Simulation summary

At the r2SCAN level, SrAlO(BO3) [P212121] shows a formation energy of -3.11 eV/atom.
According to r2SCAN, K2HfS3 [Cmc2_1, orthorhombic] has a volume of 28.8 Å³/atom.
At the r2SCAN level, KTa(PO4)2 [C2/m, monoclinic] shows a density of 3.68 g/cm³, an energy above competing phases of 21 meV/atom and a cohesive energy of 5.84 eV/atom.
At the r2SCAN+U level, CaIrO3-type sodium nickel fluoride shows a formation energy of -2.60 eV/atom.
At the r2SCAN+U level, GdCdAlTiO6 [P2_1, monoclinic] shows a net magnetic moment of 0.00 μB/atom.
According to r2SCAN, ScNi2Si [Fm-3m] has a formation energy of -0.63 eV/atom.
According to r2SCAN, Pa2OsAs [R-3m, rhombohedral] has a formation energy of -0.75 eV/atom.
At the r2SCAN+U level, WMoI2Br4 [Pmma] shows a density of 4.95 g/cm³.
At the r2SCAN+rVV10 level, La3SnSe3 [P4/nmm] shows a formation energy of -1.99 eV/atom.
According to G0W0@HSE06, Rb3SbO2Cl4 [P4/mbm, tetragonal] (start: HSE06) has a least direct gap by G0W0 from HSE06 of 3.93 eV and an excess of the least direct gap over the band gap by G0W0 from HSE06 of 0.07 eV.
At the r2SCAN+rVV10 level, NbNS4 [P-1, triclinic] shows an energy above competing phases of 45 meV/atom.
According to r2SCAN, Na2Mn2Si2O7 [C2, monoclinic] has a net magnetic moment of 0.00 μB/atom.
According to PBE, sodium antimonite [P2_1/c, monoclinic] has a formation energy of -1.49 eV/atom.
At the r2SCAN level, orthorhombic UB2C shows an energy given off in reacting with ice of 2.45 eV per molecule.
According to HSE06, Cs3TaS4 [Pnma, orthorhombic] has a formation energy of -1.44 eV/atom.
According to PBE, CaMgPb [Pnma, orthorhombic] has a net magnetic moment of 0.00 μB/atom.
At the HSE06 level, TlHgF3 [Pnma, orthorhombic] shows a theoretical band gap of 2.61 eV.
At the r2SCAN level, Co7Pt [Fm-3m] shows a volume of 11.6 Å³/atom.
At the HSE06 level, Mn2Zn4As2Te3 [I-4m2, tetragonal] shows a theoretical band gap of 1.36 eV.
According to PBE, chromium monoboride [Cmcm, orthorhombic] has a shear modulus of 223 GPa and a Young's modulus of 536 GPa.
At the PBEsol level, Pb2ReO5 [C2/m, monoclinic] shows a net magnetic moment of 0.00 μB/atom.
At the r2SCAN level, CoMnSi2N4 [I-4, tetragonal] shows a volume of 10.3 Å³/atom.
According to HSEsol, Ba3Ge2O4Te3 [R3m, rhombohedral] has a theoretical least direct gap of 2.38 eV, a density of 5.45 g/cm³ and an energy above competing phases of -14 meV/atom. Experiment gives it a band gap of 2.08 eV (trigonal) and a density of 5.366 g/cm³ (trigonal, X-ray density).
According to r2SCAN+U, MnTcO3 [C2/c] has a theoretical least direct gap of 1.49 eV.